DFT results

Task: estimate the DFT-r2SCAN result for tetragonal ScAu4 (I4/m, tetragonal) (r2SCAN-relaxed structure).
Answer: product ρλ of resistivity and mean free path (constant mean free path, along a) 16.6 ×10⁻¹⁶ Ω m², product ρλ of resistivity and mean free path (constant mean free path, along c) 16.8 ×10⁻¹⁶ Ω m² and product ρλ of resistivity and mean free path (constant mean free path, from the conductivity's mean over directions) 16.7 ×10⁻¹⁶ Ω m²

Task: estimate the DFT-HSE06 result for CaRh2P2 (I4/mmm) (r2SCAN structure).
Answer: product ρλ of resistivity and mean free path (constant mean free path, along a) 28.2 ×10⁻¹⁶ Ω m², product ρλ of resistivity and mean free path (constant mean free path, along c) 17.6 ×10⁻¹⁶ Ω m² and product ρλ of resistivity and mean free path (constant mean free path, from the conductivity's mean over directions) 23.5 ×10⁻¹⁶ Ω m²

Q: What does TASK give for tetragonal Zr2Al (I4/mcm, tetragonal) (remark: not checked against measurements)?
A: The product ρλ of resistivity and mean free path (constant mean free path, along a) is 16.6 ×10⁻¹⁶ Ω m², the product ρλ of resistivity and mean free path (constant mean free path, along c) is 10.2 ×10⁻¹⁶ Ω m² and the product ρλ of resistivity and mean free path (constant mean free path, averaged over directions) is 13.7 ×10⁻¹⁶ Ω m².

Task: estimate the DFT-PBEsol result for NiAs-type IrSn (P63/mmc) (r2SCAN structure).
Answer: product ρλ of resistivity and mean free path (constant mean free path, along a) 9.91 ×10⁻¹⁶ Ω m², product ρλ of resistivity and mean free path (constant mean free path, along c) 14.4 ×10⁻¹⁶ Ω m² and product ρλ of resistivity and mean free path (constant mean free path, from the conductivity's mean over directions) 11.1 ×10⁻¹⁶ Ω m²

Task: estimate the LAK result for hexagonal La7Ir3 (P63mc, hexagonal) (r2SCAN-relaxed structure).
Answer: product ρλ of resistivity and mean free path (constant mean free path, along a) 34.1 ×10⁻¹⁶ Ω m², product ρλ of resistivity and mean free path (constant mean free path, along c) 21.2 ×10⁻¹⁶ Ω m² and product ρλ of resistivity and mean free path (constant mean free path, from the conductivity's mean over directions) 28.3 ×10⁻¹⁶ Ω m²

Q: What does DFT-r2SCAN give for orthorhombic Nb2B3 (Cmcm, orthorhombic) (relaxed using the r2SCAN functional, c the shortest axis and b the longest)?
A: The product ρλ of resistivity and mean free path (constant mean free path, along a) is 10.8 ×10⁻¹⁶ Ω m², the product ρλ of resistivity and mean free path (constant mean free path, along b) is 14.5 ×10⁻¹⁶ Ω m², the product ρλ of resistivity and mean free path (constant mean free path, along c) is 8.59 ×10⁻¹⁶ Ω m² and the product ρλ of resistivity and mean free path (constant mean free path, from the conductivity's mean over directions) is 10.8 ×10⁻¹⁶ Ω m².

Task: estimate the DFT-r2SCAN result for orthorhombic Pd2As (Cmc21, orthorhombic) (at the r2SCAN equilibrium geometry, lattice constants ordered a < c < b).
Answer: product ρλ of resistivity and mean free path (constant mean free path, along a) 25.3 ×10⁻¹⁶ Ω m², product ρλ of resistivity and mean free path (constant mean free path, along b) 24.7 ×10⁻¹⁶ Ω m², product ρλ of resistivity and mean free path (constant mean free path, along c) 26.3 ×10⁻¹⁶ Ω m² and product ρλ of resistivity and mean free path (constant mean free path, from the conductivity's mean over directions) 25.4 ×10⁻¹⁶ Ω m²

Task: estimate the DFT-HSE06 result for tetragonal TaPd (P4/nmm, tetragonal) (r2SCAN-relaxed structure).
Answer: product ρλ of resistivity and mean free path (constant mean free path, along a) 10.4 ×10⁻¹⁶ Ω m², product ρλ of resistivity and mean free path (constant mean free path, along c) 25.7 ×10⁻¹⁶ Ω m² and product ρλ of resistivity and mean free path (constant mean free path, from the conductivity's mean over directions) 13.0 ×10⁻¹⁶ Ω m²

Q: What does DFT-PBEsol give for L12 ScPd3 (r2SCAN-relaxed structure)?
A: The product ρλ of resistivity and mean free path (constant mean free path) is 11.4 ×10⁻¹⁶ Ω m².

Q: What does LAK give for D022 NbNi3 (r2SCAN-relaxed structure)?
A: The product ρλ of resistivity and mean free path (constant mean free path, along a) is 12.3 ×10⁻¹⁶ Ω m², the product ρλ of resistivity and mean free path (constant mean free path, along c) is 16.2 ×10⁻¹⁶ Ω m² and the product ρλ of resistivity and mean free path (constant mean free path, from the conductivity's mean over directions) is 13.4 ×10⁻¹⁶ Ω m².

Task: estimate the LAK result for rhombohedral HgTaS2 (R-3m, rhombohedral) (r2SCAN-relaxed structure) (remark: without dispersion, so weakly bound layers or chains may lie too far apart; the lattice has imaginary phonons at 295 K in one or more functionals).
Answer: product ρλ of resistivity and mean free path (constant mean free path, along a) 14.3 ×10⁻¹⁶ Ω m², product ρλ of resistivity and mean free path (constant mean free path, along c) 152 ×10⁻¹⁶ Ω m² and product ρλ of resistivity and mean free path (constant mean free path, from the conductivity's mean over directions) 20.4 ×10⁻¹⁶ Ω m²

Q: What does DFT-r2SCAN give for Heusler CuAuZn2 (Fm-3m, cubic) (r2SCAN-relaxed structure) (remark: the lattice has imaginary phonons at 295 K in one or more functionals)?
A: The product ρλ of resistivity and mean free path (constant mean free path) is 8.04 ×10⁻¹⁶ Ω m².

Q: What does LAK give for L12 TiRh3 (remark: not checked against measurements)?
A: The product ρλ of resistivity and mean free path (constant mean free path) is 7.27 ×10⁻¹⁶ Ω m².

Task: estimate the DFT-HSE06 result for orthorhombic Ni3Sn2 (geometry optimized at the r²SCAN level, axis convention b < a < c).
Answer: product ρλ of resistivity and mean free path (constant mean free path, along a) 9.89 ×10⁻¹⁶ Ω m², product ρλ of resistivity and mean free path (constant mean free path, along b) 16.2 ×10⁻¹⁶ Ω m², product ρλ of resistivity and mean free path (constant mean free path, along c) 19.3 ×10⁻¹⁶ Ω m² and product ρλ of resistivity and mean free path (constant mean free path, from the conductivity's mean over directions) 14.0 ×10⁻¹⁶ Ω m²

Q: What does DFT-r2SCAN give for hexagonal ScRuP (P-62m, hexagonal) (r2SCAN-relaxed structure)?
A: The product ρλ of resistivity and mean free path (constant mean free path, along a) is 94.1 ×10⁻¹⁶ Ω m², the product ρλ of resistivity and mean free path (constant mean free path, along c) is 6.49 ×10⁻¹⁶ Ω m² and the product ρλ of resistivity and mean free path (constant mean free path, from the conductivity's mean over directions) is 17.1 ×10⁻¹⁶ Ω m².

Q: What does r²SCAN + SOC give for Ta3S2 (Aem2) (r2SCAN structure, axes c < a < b) (remark: its Fermi surface is small, so slight doping could change this greatly)?
A: The product ρλ of resistivity and mean free path (constant mean free path, along a) is 234 ×10⁻¹⁶ Ω m², the product ρλ of resistivity and mean free path (constant mean free path, along b) is 888 ×10⁻¹⁶ Ω m², the product ρλ of resistivity and mean free path (constant mean free path, along c) is 288 ×10⁻¹⁶ Ω m² and the product ρλ of resistivity and mean free path (constant mean free path, from the conductivity's mean over directions) is 338 ×10⁻¹⁶ Ω m².